{"formula": "ring → chain transition of a C6 cluster adsorbed on the (101̄5) face of Ru", "case": "chain-C6: a chain of bare carbon atoms, ring-C6: a ring of bare carbon atoms", "xc": "harmonic transition-state theory on r²SCAN+rVV10//rev-vdW-DF2", "remark": "the same calculation in rev-vdW-DF2 missed its lab check on barriers", "log10 of the forward rate coefficient in s⁻¹ at 200 °C": 9.7, "log10 of the forward rate coefficient in s⁻¹ at 300 °C": 10.3, "log10 of the forward rate coefficient in s⁻¹ at 400 °C": 10.8, "log10(k_rev/s⁻¹) at 300 °C": -6.3}
{"formula": "dissociation step *CCCC → *CCC + *C on the (110) facet of NiAl terminated by both Al and Ni", "xc": "harmonic transition-state theory on r²SCAN+rVV10//rev-vdW-DF2", "remark": "the same calculation in rev-vdW-DF2 missed its lab check on barriers", "log10 of the forward rate coefficient in s⁻¹ at 200 °C": -2.8, "log10 of the forward rate coefficient in s⁻¹ at 300 °C": -0.1, "log10 of the forward rate coefficient in s⁻¹ at 400 °C": 1.7, "base-10 logarithm of the per-site reverse rate constant in s⁻¹ at 300 °C and unit coverages": -0.4}
{"formula": "MoO(OH)Cl₂* fragmentation step giving MoOCl₂* + OH* on an Mo(321) slab", "xc": "harmonic transition-state theory on r²SCAN+rVV10//rev-vdW-DF2", "remark": "the same calculation in rev-vdW-DF2 missed its lab check on barriers; further bonds break past the saddle", "log10 of the forward rate coefficient in s⁻¹ at 200 °C": 8.1, "log10 of the forward rate coefficient in s⁻¹ at 300 °C": 9.0, "log10 of the forward rate coefficient in s⁻¹ at 400 °C": 9.6, "base-10 logarithm of the per-site reverse rate constant in s⁻¹ at 300 °C and unit coverages": 4.8}
{"formula": "Co–Cl bond cleavage in adsorbed CoCl on Co(0001), leaving Co* and Cl*", "xc": "harmonic transition-state theory on r²SCAN+rVV10//rev-vdW-DF2", "remark": "the same calculation in rev-vdW-DF2 missed its lab check on barriers; the saddle has no imaginary mode on a rigid slab", "log10 of the forward rate coefficient in s⁻¹ at 200 °C": 11.4, "log10 of the forward rate coefficient in s⁻¹ at 300 °C": 11.5, "log10 of the forward rate coefficient in s⁻¹ at 400 °C": 11.6, "base-10 logarithm of the per-site reverse rate constant in s⁻¹ at 300 °C and unit coverages": 10.6}